First-principles data

## SrCa7Mn5Ti3O23 (space group P1)
r²SCAN+U results
Ti–O nearest-neighbor distance: 1.76 Å
Mn–O nearest-neighbor distance: 1.87 Å
Ca–O nearest-neighbor distance: 2.31 Å
Sr–O nearest-neighbor distance: 2.45 Å